Calculated properties

La4O (Pm-3m)
functional: r2SCAN+D4
N(E) within ~0.2 eV of EF: 1.065 states/eV per atom

La2Sc2Sn2N (#139), on the lattice of La2Sc2Ge2N
functional: PBEsol
N(E) within ~0.2 eV of EF: 0.759 states/eV per atom